Simulation summary

| formula | system | functional | remark | common logarithm of k<sub>des</sub> in s⁻¹ for the molecularly adsorbed species leaving intact at 250 °C |
|---|---|---|---|---|
| bare TiN(100) surface | TiI4 adsorbed on a full inhibitor layer of aniline (bound by aniline → C6H6N* + ½ H2; 4.5 per nm²), less one molecule per cell,, 1.78 nm² periodic slab model | transition-state theory on rev-vdW-DF2//r2SCAN+rVV10 | not checked against measurements; its electronic state is in doubt; with estimated vibrations | 13.0 |